bilayer of α-In2Se3-type In2S3 (fourfold side up) on α-In2Se3-type In2S3 (fourfold side down) midway between AbBcA BaCcB and AbBcA CbAaC stacking, -4% equibiaxial strain, bottom-up stacking notation, uppercase anions by HSE06-D3(BJ) on r²SCAN+rVV10 geometries (remark: not checked against measurements; a layer's own planes slip at some shifts, so it may keep its form only by symmetry; sensitive to the layer spacing, which this method didn't relax) => ΔE vs. AbBcA BaCcB stacking 24.18 meV per unit cell